First-principles data

[CHGNet 0.3.0 (machine-learned potential)] PdCd (P-6m2), on the lattice of AgCd: bulk modulus K = 51 GPa
[PBE+U] YCoNb2O8 (P2/c): maximum spin magnetic moment on a single atom = 3.090 μB